When Sc2InGaN4 [R3m] is calculated with SCAN+rVV10, the calculated smallest direct gap is 1.806 eV. We ran HSE06 on FrK3Br4 [Cmmm] (on the lattice of FrRb3Br4) and found that its calculated smallest direct gap is 4.995 eV.